DFT results

transition-state theory on optB88-vdW//r2SCAN+rVV10 gives the reaction MoCl5 → MoCl4* + Cl* at a full inhibitor layer of pyridine (bound by pyridine → C5H4N* + ½ H2; 5.2 per nm²) on bare cubic TaN(100), distorted (1.54 nm² cell, gas at 10 Pa) (remark: not checked against measurements; each molecule is taken to wait as the bound ion; from a constrained structure, not a true saddle; its electronic state is in doubt; the adsorbed precursor is ionized, so this holds only at about one per cell; the ideal slab's distortion is peculiar to this cell; the reference layer relaxed to a lower form; with estimated vibrations) an Arrhenius activation energy of the surface reaction starting from the adsorbed state at 400 °C of 1.22 eV, a log k (base 10, k in s⁻¹) for the surface reaction from the adsorbed state at 400 °C of 1.3 and a log10 of forward reaction events per site per second at 400 °C, disregarding the reverse reaction of 1.3.
transition-state theory on r2SCAN+rVV10 gives the reaction C2F3O2* + H2 → CF3COOH + H* at a full inhibitor layer of CF3COOH (bound by CF3COOH + OH* → C2O2F3* + H2O; 3.4 per nm²) on a-SiO2 with an OH site density of 4.1 sites/nm² (A = 1.45 nm², P = 10 Pa) (remark: this method missed its lab check on layers' densities and losses; one patch of a glass that a learned potential made; the slab has a lower form) an Arrhenius activation energy of the surface reaction starting from the adsorbed state at 250 °C of 1.86 eV, a log10 A (s⁻¹), reaction from the adsorbed state, 250 °C of 9.5, a log k (base 10, k in s⁻¹) for the surface reaction from the adsorbed state at 250 °C of -8.4, a common logarithm of the rate coefficient for the reverse process (per second) at 250 °C of 1.0, an Arrhenius desorption energy E_des of the gaseous product, T = 250 °C of 0.44 eV and a lg(A/s⁻¹), desorption of the gaseous product, T = 250 °C of 17.1.
transition-state theory on optB88-vdW//r2SCAN+rVV10 gives the reaction Mo(cht)(CO)3 → Mo(cht)(CO)2* + CO* (Mo(cht)(CO)3 = tricarbonyl(cycloheptatriene)molybdenum) at a full inhibitor layer of acetylacetone (enol) (bound by Hacac → C5H7O2* + ½ H2; 3.4 per nm²) on TiN(100) (clean surface) (A = 1.78 nm², P = 10 Pa) (remark: not checked against measurements; from a constrained structure, not a true saddle; its electronic state is in doubt; with estimated vibrations) an Arrhenius activation energy of the surface reaction starting from the adsorbed state at 250 °C of 4.33 eV and a log k (base 10, k in s⁻¹) for the surface reaction from the adsorbed state at 250 °C of -30.9.
transition-state theory on rev-vdW-DF2//r2SCAN+rVV10 gives the reaction O-H* + MoCl5 → O-MoCl4* + HCl on GaN(0001) with 3/4 ML OH and 1/4 ML H2O on the top-layer Ga atoms (A = 1.05 nm², P = 10 Pa) (remark: this method missed its lab check on sticking probabilities; a higher saddle may lie on the way; a lower, reacted state exists; includes a surface proton's move; other bonds change too; the polar slab has an unscreened field; the slab has a lower form) an Arrhenius activation energy of the surface reaction starting from the adsorbed state at 250 °C of 1.12 eV and a log k (base 10, k in s⁻¹) for the surface reaction from the adsorbed state at 250 °C of 1.8.
transition-state theory on ωB97M-V//r2SCAN+rVV10 predicts that the reaction [C6H6N]* + Ru(EtCp)2 → EtCp* + [C6H6N]Ru(EtCp) (Ru(EtCp)2 = bis(ethylcyclopentadienyl)ruthenium) at a full inhibitor layer of aniline (bound by aniline + OH* → C6H6N* + H2O; 3.3 per nm²) on hydroxylated hexagonal La2O3(0001), with 10.0 OH per nm² (1.20 nm² cell, gas at 10 Pa) (remark: not checked against measurements; from a constrained structure, not a true saddle; the slab has a lower form; the surface has many forms, and lower ones may exist; with estimated vibrations) has an Arrhenius activation energy of the surface reaction starting from the adsorbed state at 250 °C of 5.77 eV, a log k (base 10, k in s⁻¹) for the surface reaction from the adsorbed state at 250 °C of -42.7 and a base-10 logarithm of the reactive sticking coefficient, 250 °C of -53.3.
transition-state theory on ωB97M-V//r2SCAN+rVV10 gives the reaction O-H* + Ru(tmm)(CO)3 → O-Ru(CO)3(tmm·H)* (Ru(tmm)(CO)3 = tricarbonyl(trimethylenemethane)ruthenium) on hydroxylated rutile SnO2(110), with 4.7 terminal OH and 4.7 bridging OH per nm² (1.29 nm² cell, gas at 10 Pa) (remark: r2SCAN+rVV10 missed its lab check on sticking probabilities; a lower path may exist; other bonds change too; sensitive to the slab's thickness) an Arrhenius activation energy of the surface reaction starting from the adsorbed state at 250 °C of 1.08 eV, a log k (base 10, k in s⁻¹) for the surface reaction from the adsorbed state at 250 °C of 1.9, a common logarithm of the rate coefficient for the reverse process (per second) at 250 °C of 4.0 and a log10 of forward reaction events per site per second at 250 °C, disregarding the reverse reaction of -6.4.
transition-state theory on r2SCAN+rVV10 gives the reaction Ru(EtCp)2 → C14H17Ru* + H* (by C-H scission; Ru(EtCp)2 = bis(ethylcyclopentadienyl)ruthenium) at a full inhibitor layer of p-toluidine (bound by toluidine → C7H8N* + ½ H2; 4.0 per nm²) on bare copper(111) (A = 1.48 nm², P = 10 Pa) (remark: not checked against measurements; with estimated vibrations) an Arrhenius activation energy of the surface reaction starting from the adsorbed state at 250 °C of 2.47 eV, a log10 A (s⁻¹), reaction from the adsorbed state, 250 °C of 13.9, a log k (base 10, k in s⁻¹) for the surface reaction from the adsorbed state at 250 °C of -9.9, a common logarithm of the rate coefficient for the reverse process (per second) at 250 °C of 6.0 and a base-10 logarithm of the reactive sticking coefficient, 250 °C of -23.2.
transition-state theory on r2SCAN+rVV10 predicts that the reaction RuO4 → RuO3* + O* at a full inhibitor layer of 3-hexyne (bound by hexyne → C6H9* + ½ H2; 3.2 per nm²) on bare ruthenium(0001) (A = 1.57 nm², P = 10 Pa) (remark: not checked against measurements; from a constrained structure, not a true saddle; the adsorbed precursor is ionized, so this holds only at about one per cell; the top may be a constrained point on the way into the layer; with estimated vibrations) has an Arrhenius activation energy of the surface reaction starting from the adsorbed state at 250 °C of 0.02 eV and a log10 A (s⁻¹), reaction from the adsorbed state, 250 °C of 11.2.
transition-state theory on ωB97M-V//r2SCAN+rVV10 predicts that the reaction O-H* + HfCl4 → O-HfCl3* + HCl at a full inhibitor layer of trimethoxy(propyl)silane (bound by Si(nPr)(OMe)3 + H* → SiC5H13O2* + CH4O; 2.0 per nm²), less one molecule per cell, on amorphous WO3 with 4.1 OH per nm² (a model of tungsten's native oxide) (1.46 nm² cell, gas at 10 Pa) (remark: not checked against measurements; an unconfirmed saddle; one patch of a glass that a learned potential made; with estimated vibrations) has an Arrhenius activation energy of the surface reaction starting from the adsorbed state at 250 °C of 1.52 eV, a log k (base 10, k in s⁻¹) for the surface reaction from the adsorbed state at 250 °C of -1.5 and a base-10 logarithm of the reactive sticking coefficient, 250 °C of -2.5.
transition-state theory on r2SCAN+rVV10 predicts that the reaction Ru(PhEt)(Et-chd) → Ru(PhEt)* + Et-chd (Ru(PhEt)(Et-chd) = (1-ethyl-1,4-cyclohexadiene)(ethylbenzene)ruthenium) on amorphous MoO3 slab with a surface OH density of 4.1 per nm², modeling the native oxide on molybdenum (A = 1.46 nm², P = 10 Pa) (remark: this method missed its lab check on sticking probabilities; a lower path may exist; an upper limit; from a constrained structure, not a true saddle; its electronic state is in doubt; one patch of a glass that a learned potential made; with estimated vibrations) has an Arrhenius activation energy of the surface reaction starting from the adsorbed state at 250 °C of 1.14 eV, a log10 A (s⁻¹), reaction from the adsorbed state, 250 °C of 13.1, a log k (base 10, k in s⁻¹) for the surface reaction from the adsorbed state at 250 °C of 2.1 and a base-10 logarithm of the reactive sticking coefficient, 250 °C of 0.0.
transition-state theory on rev-vdW-DF2//r2SCAN+rVV10 gives the reaction Ru(EtCp)* + H2 → RuH* + EtCpH on Cu2O(100) with 5.6 bridging OH per nm² (a model of copper's native oxide), carrying the product of O-H* + Ru(EtCp)(dmpd) → O-Ru(EtCp)* + Hdmpd (A = 1.43 nm², P = 10 Pa) (remark: not checked against measurements; a spin crossing wasn't calculated; the precursor's own reaction is doubtful) an Arrhenius activation energy of the surface reaction starting from the adsorbed state at 250 °C of 1.05 eV, a log k (base 10, k in s⁻¹) for the surface reaction from the adsorbed state at 250 °C of 0.3, a common logarithm of the rate coefficient for the reverse process (per second) at 250 °C of 4.5 and a log10 of forward reaction events per site per second at 250 °C, disregarding the reverse reaction of -7.6.
transition-state theory on r2SCAN+rVV10 gives the reaction O-[C2H6ClSi]* + Hf(NMe2)4 → O-Hf(NMe2)3* + [C2H6ClSi]NMe2 (Hf(NMe2)4 = tetrakis(dimethylamido)hafnium) at a full inhibitor layer of dichlorodimethylsilane (bound by SiMe2Cl2 + H* → SiC2H6Cl* + HCl; 3.3 per nm²) on amorphous HfO2 with 6.7 OH per nm² (1.19 nm² cell, gas at 10 Pa) (remark: not checked against measurements; a higher saddle may lie on the way; an unconfirmed saddle; one patch of a glass that a learned potential made; with estimated vibrations) an Arrhenius activation energy of the surface reaction starting from the adsorbed state at 250 °C of 1.58 eV, a log10 A (s⁻¹), reaction from the adsorbed state, 250 °C of 10.7, a log k (base 10, k in s⁻¹) for the surface reaction from the adsorbed state at 250 °C of -4.5, a common logarithm of the rate coefficient for the reverse process (per second) at 250 °C of 12.2 and a base-10 logarithm of the reactive sticking coefficient, 250 °C of -17.5.
transition-state theory on ωB97M-V//r2SCAN+rVV10 gives the reaction [C2H4S2]H* + Ru(EtCp)2 → [C2H4S2]Ru(EtCp)* + EtCpH (Ru(EtCp)2 = bis(ethylcyclopentadienyl)ruthenium) at a full inhibitor layer of 1,2-ethanedithiol (bound by ethanedithiol + NH2* → C2H5S2* + NH3; 3.4 per nm²), less one molecule per cell, on amorphous Si3N4 with 4.3×10¹⁴ cm⁻² NH2 and 4.3×10¹⁴ cm⁻² NH (A = 1.16 nm², P = 10 Pa) (remark: not checked against measurements; a lower path may exist; its edge-sharing tetrahedra may be unusually reactive; one patch of a glass that a learned potential made; the reference layer relaxed to a lower form; the slab has a lower form; with estimated vibrations) an Arrhenius activation energy of the surface reaction starting from the adsorbed state at 250 °C of 2.13 eV, a log k (base 10, k in s⁻¹) for the surface reaction from the adsorbed state at 250 °C of -6.7, a common logarithm of the rate coefficient for the reverse process (per second) at 250 °C of 1.8 and a log10 of forward reaction events per site per second at 250 °C, disregarding the reverse reaction of -12.6.
transition-state theory on rev-vdW-DF2//r2SCAN+rVV10 gives the reaction C5H7O2* + H2 → Hacac + H* at a full inhibitor layer of acetylacetone (enol) (bound by Hacac + OH* → C5H7O2* + H2O; 2.5 per nm²) on model Ru native oxide: disordered RuO2 overlayer on Ru(0001), 3.8 OH per nm² (A = 1.57 nm², P = 10 Pa) (remark: r2SCAN+rVV10 missed its lab check on layers' densities and losses; its electronic state is in doubt; may be too slow, as its settled product isn't used; one patch of a glass that a learned potential made) an Arrhenius activation energy of the surface reaction starting from the adsorbed state at 250 °C of 1.31 eV, a log k (base 10, k in s⁻¹) for the surface reaction from the adsorbed state at 250 °C of -0.1, a common logarithm of the rate coefficient for the reverse process (per second) at 250 °C of 6.0, an Arrhenius desorption energy E_des of the gaseous product, T = 250 °C of 1.18 eV, a log10[k_des(product) (s⁻¹)] at 250 °C of 6.6 and a base-10 logarithm of the reactive sticking coefficient, 250 °C of -13.0.
transition-state theory on optB88-vdW//r2SCAN+rVV10 predicts that the reaction C8H10N* + H2 → PhNMe2 + H* at a full inhibitor layer of N,N-dimethylaniline (bound by PhNMe2 → C8H10N* + ½ H2; 2.0 per nm²) on bare tungsten(110) (A = 1.48 nm², P = 10 Pa) (remark: r2SCAN+rVV10 missed its lab check on layers' densities and losses) has an Arrhenius activation energy of the surface reaction starting from the adsorbed state at 250 °C of 0.56 eV, a log k (base 10, k in s⁻¹) for the surface reaction from the adsorbed state at 250 °C of 4.5 and a base-10 logarithm of the reactive sticking coefficient, 250 °C of -11.7.
transition-state theory on rev-vdW-DF2//r2SCAN+rVV10 gives the reaction C6H6N* + H2O → aniline + OH* at a full inhibitor layer of aniline (bound by aniline → C6H6N* + H*; 4.5 per nm²) on bare C54-TiSi2(001) (1.57 nm² cell, gas at 10 Pa) (remark: r2SCAN+rVV10 missed its lab check on layers' densities and losses; a higher saddle may lie on the way; a lower path may exist; the saddle may be that of another motion; the slab has a lower form) an Arrhenius activation energy of the surface reaction starting from the adsorbed state at 250 °C of 0.80 eV, a log k (base 10, k in s⁻¹) for the surface reaction from the adsorbed state at 250 °C of 4.9, a common logarithm of the rate coefficient for the reverse process (per second) at 250 °C of 5.9 and a base-10 logarithm of the reactive sticking coefficient, 250 °C of -6.1.
transition-state theory on optB88-vdW//r2SCAN+rVV10 gives the reaction O-H* + RuO4 → O-RuO3(OH)* on a-Al2O3 with an OH site density of 7.2 sites/nm² (A = 1.11 nm², P = 10 Pa) (remark: r2SCAN+rVV10 missed its lab check on sticking probabilities; includes a surface proton's move; one patch of a glass that a learned potential made; the slab has a lower form) an Arrhenius activation energy of the surface reaction starting from the adsorbed state at 250 °C of 1.41 eV, a log k (base 10, k in s⁻¹) for the surface reaction from the adsorbed state at 250 °C of -1.7 and a log10 of forward reaction events per site per second at 250 °C, disregarding the reverse reaction of -6.2.
transition-state theory on r2SCAN+rVV10 predicts that the reaction Ru(tmm)(CO)3 → Ru(tmm)(CO)2* + CO* (Ru(tmm)(CO)3 = tricarbonyl(trimethylenemethane)ruthenium) at a full inhibitor layer of (dimethylamino)trimethylsilane (bound by SiMe3(NMe2) → SiC5H14N* + ½ H2; 2.0 per nm²) on bare Co(0001) (1.47 nm² cell, gas at 10 Pa) (remark: not checked against measurements; from a constrained structure, not a true saddle; the inhibitors move aside, over an unknown barrier; the top may be a constrained point on the way into the layer; with estimated vibrations) has an Arrhenius activation energy of the surface reaction starting from the adsorbed state at 250 °C of 0.27 eV, a log10 A (s⁻¹), reaction from the adsorbed state, 250 °C of 12.8, a log k (base 10, k in s⁻¹) for the surface reaction from the adsorbed state at 250 °C of 10.3, a common logarithm of the rate coefficient for the reverse process (per second) at 250 °C of -0.9 and a log10 of forward reaction events per site per second at 250 °C, disregarding the reverse reaction of 2.4.
transition-state theory on ωB97M-V//r2SCAN+rVV10 predicts that the reaction MoO2Br* + H2 → MoHO2* + HBr on hydroxylated m-ZrO2(-111) surface (bridging OH density 4.5 nm⁻²) with the adsorbed O-MoO2Br* formed by O-H* + MoO2Br2 → O-MoO2Br* + HBr (A = 1.33 nm², P = 10 Pa) (remark: not checked against measurements; the adsorbed and transition states count from slightly different forms of the surface; the reference surface relaxed to a lower form) has an Arrhenius activation energy of the surface reaction starting from the adsorbed state at 250 °C of 1.78 eV and a log k (base 10, k in s⁻¹) for the surface reaction from the adsorbed state at 250 °C of -5.7.
transition-state theory on rev-vdW-DF2//r2SCAN+rVV10 predicts that the reaction O-H* + Hf(NMe2)4 → O-Hf(NMe2)3* + HNMe2 (Hf(NMe2)4 = tetrakis(dimethylamido)hafnium) at a full inhibitor layer of (dimethylamino)trimethylsilane (bound by SiMe3(NMe2) + H* → SiC3H9* + C2H7N; 2.5 per nm²), less one molecule per cell, on amorphous Si2N2O surface terminated with 1.7 NH2, 3.4 OH and 3.4 NH groups per nm² (A = 1.18 nm², P = 10 Pa) (remark: not checked against measurements; its edge-sharing tetrahedra may be unusually reactive; one patch of a glass that a learned potential made; the slab has a lower form; with estimated vibrations) has an Arrhenius activation energy of the surface reaction starting from the adsorbed state at 250 °C of 0.71 eV, a log k (base 10, k in s⁻¹) for the surface reaction from the adsorbed state at 250 °C of 1.7, a common logarithm of the rate coefficient for the reverse process (per second) at 250 °C of 7.6 and a base-10 logarithm of the reactive sticking coefficient, 250 °C of -11.3.
transition-state theory on r2SCAN+rVV10 predicts that the reaction Mo(C6H6)(C6H6·H)* + H2 → Mo(C6H6·H)(H2)* + C6H6 (with the co-reactant's H-H bond parted) on amorphous Ta2O5 with 4.7 OH per nm², carrying the product of O-H* + Mo(C6H6)2 → O-Mo(C6H6)(C6H6·H)* (1.27 nm² cell, gas at 10 Pa) (remark: not checked against measurements; a lower path may exist; from a constrained structure, not a true saddle; one patch of a glass that a learned potential made; the slab has a lower form; with estimated vibrations) has an Arrhenius activation energy of the surface reaction starting from the adsorbed state at 250 °C of 1.03 eV, a log10 A (s⁻¹), reaction from the adsorbed state, 250 °C of 11.5, a log k (base 10, k in s⁻¹) for the surface reaction from the adsorbed state at 250 °C of 1.6 and a base-10 logarithm of the reactive sticking coefficient, 250 °C of -11.1.
transition-state theory on HSE06-D3(BJ)//r2SCAN+rVV10 gives the reaction Si-H* + Hf(MeCp)2Me(OMe) → Si-Hf(MeCp)2(OMe)* + CH4 (Hf(MeCp)2Me(OMe) = methoxo(methyl)bis(methylcyclopentadienyl)hafnium) on H–Si(110) (every top-layer Si singly H-terminated) (A = 1.25 nm², P = 10 Pa) (remark: r2SCAN+rVV10 missed its lab check on sticking probabilities) an Arrhenius activation energy of the surface reaction starting from the adsorbed state at 250 °C of 1.41 eV, a log k (base 10, k in s⁻¹) for the surface reaction from the adsorbed state at 250 °C of -1.8, a common logarithm of the rate coefficient for the reverse process (per second) at 250 °C of -3.9 and a base-10 logarithm of the reactive sticking coefficient, 250 °C of -13.9.
transition-state theory on optB88-vdW//r2SCAN+rVV10 gives the reaction PH2(tBu) → PH(tBu)* + H* (PH2(tBu) = (tert-butyl)phosphine) on clean Ge(100)-p(2×2) with buckled dimers (A = 1.28 nm², P = 10 Pa) (remark: r2SCAN+rVV10 missed its lab check on sticking probabilities; a lower path may exist) an Arrhenius activation energy of the surface reaction starting from the adsorbed state at 250 °C of 0.86 eV, a log k (base 10, k in s⁻¹) for the surface reaction from the adsorbed state at 250 °C of 4.4, a common logarithm of the rate coefficient for the reverse process (per second) at 250 °C of 3.2 and a log10 of forward reaction events per site per second at 250 °C, disregarding the reverse reaction of 3.4.
transition-state theory on rev-vdW-DF2//r2SCAN+rVV10 predicts that the reaction C3H9OSi* + H2O → C3H10OSi + OH* at a full inhibitor layer of (dimethylamino)trimethylsilane (bound by SiMe3(NMe2) + H* → SiC3H9* + C2H7N; 2.8 per nm²) on w-CoO(0001) with a bridging OH density of 5.7 × 10¹⁴ cm⁻² (Co native oxide model) (A = 1.40 nm², P = 10 Pa) (remark: r2SCAN+rVV10 missed its lab check on layers' densities and losses; a higher saddle may lie on the way; includes a rearrangement of the surface; the saddle may be that of another motion; the top comes before the co-reactant splits; this method nearly closes the oxide's gap) has an Arrhenius activation energy of the surface reaction starting from the adsorbed state at 250 °C of 0.77 eV and a log k (base 10, k in s⁻¹) for the surface reaction from the adsorbed state at 250 °C of 5.4.